Simulation summary

Task: estimate the PBEsol result for KMg2Cd2As3 (R-3m) (remark: without LO-TO splitting).
Answer: top zone-centre optical mode 331 cm^-1

Q: What does PBEsol give for Ag2AlBS4 (I-4) ((001) biaxial strain, ε = -0.75%)?
A: The low-frequency dielectric constant is 9.1.

Task: estimate the PBEsol result for Y2ScInO (P4/mmm).
Answer: bulk modulus 94 GPa

Task: estimate the HSE06 result for NaZn2AlO4 (I-42m).
Answer: ΔE_f -2.09 eV/atom

Task: estimate the HSE06 result for Ra2MgSeO6 (Fm-3m).
Answer: Poisson's ratio from the Hill-averaged bulk and shear moduli 0.299, polycrystalline longitudinal elastic wave velocity v_l 4.921 km/s, transverse wave speed c_T in a polycrystalline solid 2.635 km/s and θ_D^el 370.0 K

Q: What does rVV10 give for ordered Sn0.5Ge0.5S0.25Se0.75 (Pm) ((001) biaxial strain, ε = +2%)?
A: The E_strained − E_unstrained is 4.707 meV/atom and the average in-plane stress (tensile positive) is 1.358 GPa.

Task: estimate the r2SCAN result for K2NaAsBr2Cl4 (I4/mmm).
Answer: m_e* 0.54 m_e

Task: estimate the r²SCAN+D3(BJ) result for C4O6 (P21/c) (at 8 GPa).
Answer: lowest ω_opt(Γ) (< 0 if imaginary) 37.81 cm^-1

Q: What does r2SCAN give for ScIn2AlO6 (C2/m)?
A: The ΔE_f is -2.63 eV/atom.

Task: estimate the PBEsol+D3(BJ) result for HgCd3S3Se (R3m) (remark: doubtful: the gap is so narrow that the bands may be inverted).
Answer: directionally averaged hole effective mass (harmonic mean) 0.114 m_e

Q: What does r2SCAN give for ScZrMn4 (F-43m) (remark: doubtful: the cells may be in different spin or electronic states, so their differences needn't come from the stated change)?
A: The bulk modulus is 81 GPa.

Task: estimate the TM result for YZrAs2 (R-3m).
Answer: mean atomic volume 21.8 Å³/atom

Task: estimate the LDA result for Ni2CuAl (P4/mmm).
Answer: DOS near E_F (about ±0.2 eV) 0.246 states/eV per atom and ⟨v_F⟩ 4.603 10⁵ m/s

Q: What does HSE06 give for TiTaCr4 (F-43m)?
A: The mean atomic volume is 13.2 Å³/atom.

Q: What does HISS give for SrPtNi (Imma)?
A: The calculated E_g is 0.00 eV.

Q: What does r2SCAN give for Sr4GeSeI2 (P2/m) (on the lattice of Sr4GeTeI2)?
A: The mean NN distance is 3.233 angstrom and the mean Se-site bond distance (CN = 6) is 3.235 angstrom.